Computed values

Q: What does r²SCAN+rVV10 with HSE06 band edges give for the 2D heterostructure PtSe2/MoSSe?
A: The conduction band lineup (top layer measured from the bottom layer) is -0.406 eV.

Q: What does r²SCAN+rVV10 with HSE06 band edges give for cubic GaSb(110) with a trigonal MgCl2(0001) overlayer?
A: The valence band lineup (film measured from the substrate) is -4.42 eV and the conduction band lineup (film measured from the substrate) is 1.97 eV.

Task: estimate the r²SCAN+rVV10 result for I41/amd TiO2(112) on Pm-3m TlBr(110), fit 2.
Answer: interface separation energy 0.304 J m⁻², minimum interfacial distance 2.60 Å and interface dipole 0.709 eV

Task: estimate the r2SCAN meta-GGA result for ReSiZr(0 0 1) (#91).
Answer: γ_surf 2.33 J m⁻²